According to r2SCAN+rVV10, the reaction Mo(cht)(CO)3 → C10H7MoO3* + H* (by C-H scission; Mo(cht)(CO)3 = tricarbonyl(cycloheptatriene)molybdenum) at a full inhibitor layer of ethanol (bound by EtOH → C2H5O* + ½ H2; 6.7 per nm²) on bare (110) face of tungsten (simulation cell cross-section 1.48 nm²) (remark: an unconfirmed saddle; the inhibitors move aside, over an unknown barrier) has a QTAIM charge of the reacting C atom at the transition state of -0.06 e and a QTAIM charge of the reacting H atom at the transition state of -0.20 e.

According to r2SCAN+rVV10, the reaction Ru(EtCp)2 → C14H17Ru* + H* (by C-H scission; Ru(EtCp)2 = bis(ethylcyclopentadienyl)ruthenium) at a full inhibitor layer of thiophene (bound by thiophene → C4H3S* + ½ H2; 4.7 per nm²), less one molecule per cell, on bare (111) face of copper (simulation cell cross-section 1.48 nm²) (remark: not checked against measurements) has a transition-state energy relative to the separated reactants of 0.96 eV, a transition-state energy relative to the adsorbed state of 1.92 eV, an inhibitor-induced shift in transition-state energy (inhibited minus uninhibited surface, each at its best site) of 1.01 eV and an adsorbed-product state energy with respect to the isolated reactants of 0.06 eV.

At the transition-state theory on rev-vdW-DF2//r2SCAN+rVV10 level, the reaction APTES → SiC9H23NO3* (in which the surface's N-Si bond parts; APTES = (3-aminopropyl)triethoxysilane) on amorphous Si3N4 with 4.3 NH2 and 4.3 NH per nm² (1.16 nm² cell, gas at 10 Pa) (remark: this method missed its lab check on sticking probabilities; its edge-sharing tetrahedra may be unusually reactive; one patch of a glass that a learned potential made; other bonds change too; the slab has a lower form) shows a log10 of the reverse rate constant in s⁻¹ at 250 °C of -2.5.

At the transition-state theory on HSE06-D3(BJ)//r2SCAN+rVV10 level, the reaction O-H* + HfCl4 → O-HfCl3* + HCl at a full inhibitor layer of aniline (bound by aniline + OH* → C6H6N* + H2O; 4.6 per nm²), less one molecule per cell, on hydroxylated monoclinic HfO2(-111), with 2.3 terminal OH and 2.3 bridging OH per nm² (1.31 nm² cell, gas at 10 Pa) (remark: not checked against measurements; with estimated vibrations) shows a common logarithm of the net per-site reaction rate in s⁻¹ at 150 °C, competition from other reactions ignored of -2.0, a common logarithm of the net per-site reaction rate in s⁻¹ at 250 °C, competition from other reactions ignored of -1.9 and a common logarithm of the net per-site reaction rate in s⁻¹ at 350 °C, competition from other reactions ignored of -1.8.

According to optB88-vdW//r2SCAN+rVV10, tricarbonyl(trimethylenemethane)ruthenium adsorbed on a full inhibitor layer of butylphosphonic acid (bound by BuPO3H2 + OH* → PC4H10O3* + H2O; 3.8 per nm²), less one molecule per cell, on disordered RuO2/Ru(0001) with 3.8 OH nm⁻², a stand-in for ruthenium's native oxide (simulation cell cross-section 1.57 nm²) (remark: not checked against measurements; its electronic state is in doubt; one patch of a glass that a learned potential made; the reference layer relaxed to a lower form) has a ΔE_ads for the molecularly adsorbed state (negative = stable) of -0.78 eV.

At the transition-state theory on r2SCAN+rVV10 level, MoO2Cl2 adsorbed on a full inhibitor layer of hexanethiol (bound by HexSH → C6H13S* + ½ H2; 5.9 per nm²), less one molecule per cell, on bare (110) face of molybdenum (1.54 nm² supercell, gas pressure 10 Pa) (remark: not checked against measurements; it binds more strongly between the inhibitors; the adsorbed precursor is ionized, so this holds only at about one per cell; the reference layer relaxed to a lower form; with estimated vibrations) shows a base-10 logarithm of the equilibrium fractional coverage of the intact adsorbate at 400 °C, without reactions of -6.6.

At the transition-state theory on HSE06-D3(BJ)//r2SCAN+rVV10 level, the reaction O-[C3H9Si]* + Cu(dmap)2 → O-Cu(dmap)* + [C3H9Si]dmap (Cu(dmap)2 = bis(1-dimethylamino-2-propoxo)copper) at a full inhibitor layer of (dimethylamino)trimethylsilane (bound by SiMe3(NMe2) + H* → SiC3H9* + C2H7N; 2.8 per nm²) on amorphous SiO2 with 4.1 OH per nm² (1.45 nm² cell, gas at 10 Pa) (remark: not checked against measurements; an unconfirmed saddle; crowded by its periodic images; one patch of a glass that a learned potential made; the slab has a lower form; with estimated vibrations) shows a common logarithm of the net per-site reaction rate in s⁻¹ at 150 °C, competition from other reactions ignored of -27.7, a common logarithm of the net per-site reaction rate in s⁻¹ at 250 °C, competition from other reactions ignored of -23.4 and a common logarithm of the net per-site reaction rate in s⁻¹ at 350 °C, competition from other reactions ignored of -20.5.

According to r2SCAN+rVV10, the reaction [C6H6N]* + MoCl5 → Cl* + [C6H6N]MoCl4 at a full inhibitor layer of aniline (bound by aniline + OH* → C6H6N* + H2O; 3.3 per nm²) on hydroxylated hexagonal La2O3(0001), with 10.0 OH per nm² (1.20 nm² cell) (remark: not checked against measurements; from a constrained structure, not a true saddle; the constraint may raise the top; the slab has a lower form; the surface has many forms, and lower ones may exist) has a transition-state energy relative to the separated reactants of -0.75 eV.

According to transition-state theory on rev-vdW-DF2//r2SCAN+rVV10, the reaction [C2H6N]* + Mo(CO)6 → [C2H6N]Mo(CO)5* + CO at a full inhibitor layer of bis(dimethylamino)dimethylsilane (bound by SiMe2(NMe2)2 → SiC4H12N* + C2H6N*; 1.1 per nm²) on TiN(100) (clean surface) (1.78 nm² supercell, gas pressure 10 Pa) (remark: not checked against measurements; an unconfirmed saddle; with estimated vibrations) has a decadic logarithm of the rate coefficient in s⁻¹ for reaction out of the adsorbed state at 250 °C of -7.6.

According to transition-state theory on optB88-vdW//r2SCAN+rVV10, the reaction C6H11O* + H* → C6H12O at a full inhibitor layer of 3-hexyne (bound by hexyne + H* → C6H11*; 2.7 per nm²) on amorphous WO3 with 4.1 OH per nm² (a model of tungsten's native oxide) (1.46 nm² cell) (remark: r2SCAN+rVV10 missed its lab check on layers' densities and losses; one patch of a glass that a learned potential made; the loss may only thin the layer) has a common logarithm of the net per-site reaction rate in s⁻¹ at 150 °C, competition from other reactions ignored of -7.0, a common logarithm of the net per-site reaction rate in s⁻¹ at 250 °C, competition from other reactions ignored of -3.2, a common logarithm of the net per-site reaction rate in s⁻¹ at 350 °C, competition from other reactions ignored of -0.7 and a common logarithm of the net per-site reaction rate in s⁻¹ at 450 °C, competition from other reactions ignored of 1.2.

According to rev-vdW-DF2//r2SCAN+rVV10, the reaction [C4H10Si]* + Ru(tmm)(CO)3 → [C4H10Si]Ru(tmm)(CO)2* + CO (Ru(tmm)(CO)3 = tricarbonyl(trimethylenemethane)ruthenium) at a full inhibitor layer of butylsilane (bound by SiH3(nBu) → SiC4H10* + H2; 6.3 per nm²) on bare Ru(0001) (1.57 nm² cell) (remark: not checked against measurements; from a constrained structure, not a true saddle; the reference layer relaxed to a lower form) has a transition-state energy relative to the separated reactants of 9.18 eV and a transition-state energy relative to the adsorbed state of 9.49 eV.

At the transition-state theory on rev-vdW-DF2//r2SCAN+rVV10 level, the reaction MoH(MeCp)(CO)(NO)* + H2 → MoH2(CO)(NO)* + MeCpH on Si(100)-(2×1), with one H on each dimer atom, carrying the product of Mo(MeCp)(CO)2(NO) → Mo(MeCp)(CO)(NO)* + CO (1.18 nm² supercell, gas pressure 10 Pa) (remark: not checked against measurements; other bonds change too) shows a −kB d ln k_des/d(1/T) of the gaseous product at 250 °C of 1.70 eV and a log10(k_des/s⁻¹) of the gaseous product at 250 °C of 1.7.

At the HSE06-D3(BJ)//r2SCAN+rVV10 level, bis(ethylcyclopentadienyl)ruthenium adsorbed on a full inhibitor layer of aniline (bound by aniline + OH* → C6H6N* + H2O; 2.7 per nm²) on amorphous MoO3 surface bearing 4.1 OH groups per square nanometer, a model of the native oxide on Mo metal (simulation cell cross-section 1.46 nm²) (remark: not checked against measurements; one patch of a glass that a learned potential made) shows a ΔE_ads for the molecularly adsorbed state (negative = stable) of -1.04 eV.

According to transition-state theory on rev-vdW-DF2//r2SCAN+rVV10, the reaction O-H* + Ru(EtCp)2 → O-Ru(EtCp)* + EtCpH (Ru(EtCp)2 = bis(ethylcyclopentadienyl)ruthenium) at a full inhibitor layer of aniline (bound by aniline + OH* → C6H6N* + H2O; 4.9 per nm²) on (0001)-oriented wurtzite ZnO with a hydroxyl-terminated surface carrying 5.6 bridged OH groups/nm² (1.44 nm² supercell, gas pressure 10 Pa) (remark: not checked against measurements; from a constrained structure, not a true saddle; the polar slab has an unscreened field; with estimated vibrations) has a decadic logarithm of the rate coefficient in s⁻¹ for reaction out of the adsorbed state at 250 °C of -78.3.

At the rev-vdW-DF2//r2SCAN+rVV10 level, the reaction MoCl5 → MoCl4* + Cl* on bare cubic TaN(100), distorted (simulation cell cross-section 1.54 nm²) (remark: r2SCAN+rVV10 missed its lab check on barriers; a structure isn't fully relaxed; from a constrained structure, not a true saddle; its electronic state is in doubt; the ideal slab's distortion is peculiar to this cell) shows a transition-state energy relative to the separated reactants of -6.59 eV.

According to HSE06-D3(BJ)//r2SCAN+rVV10, the reaction Ru(EtCp)2 → Ru(EtCp)* + EtCp* (Ru(EtCp)2 = bis(ethylcyclopentadienyl)ruthenium) at a full inhibitor layer of aniline (bound by aniline → C6H6N* + H*; 2.7 per nm²), less one molecule per cell, on bare a-Al2O3 (simulation cell cross-section 1.11 nm²) (remark: not checked against measurements; an unconfirmed saddle; one patch of a glass that a learned potential made) has a transition-state energy relative to the separated reactants of 2.80 eV and an inhibitor-induced shift in transition-state energy (inhibited minus uninhibited surface, each at its best site) of 2.28 eV.

At the transition-state theory on rev-vdW-DF2//r2SCAN+rVV10 level, the reaction Si-H* + HfCp(NMe2)3 → Si-Hf(C5H5)(NMe2)2* + HNMe2 (HfCp(NMe2)3 = (cyclopentadienyl)tris(dimethylamido)hafnium) on Si0.5Ge0.5(100)-(2×1), with one H on each dimer atom (1.22 nm² cell, gas at 10 Pa) (remark: this method missed its lab check on sticking probabilities; one random arrangement of the alloy; with estimated vibrations) shows a common logarithm of the net per-site reaction rate in s⁻¹ at 150 °C, competition from other reactions ignored of -2.5, a common logarithm of the net per-site reaction rate in s⁻¹ at 250 °C, competition from other reactions ignored of -2.5, a common logarithm of the net per-site reaction rate in s⁻¹ at 350 °C, competition from other reactions ignored of -2.4 and a common logarithm of the net per-site reaction rate in s⁻¹ at 450 °C, competition from other reactions ignored of -2.4.

At the transition-state theory on optB88-vdW//r2SCAN+rVV10 level, bis(ethylcyclopentadienyl)ruthenium adsorbed on a full inhibitor layer of 3-hexyne (bound by hexyne + H* → C6H11*; 2.8 per nm²), less one molecule per cell, on Cu2O(100) with 5.6 bridging OH/nm² (model of native copper oxide) (simulation cell cross-section 1.43 nm²) (remark: not checked against measurements; with estimated vibrations) shows a kB T² d ln k_des/dT for molecular desorption at 250 °C of 1.20 eV, a log10(k_des/s⁻¹) for molecular desorption at 150 °C of 3.9, a log10(k_des/s⁻¹) for molecular desorption at 250 °C of 6.6 and a log10(k_des/s⁻¹) for molecular desorption at 350 °C of 8.5.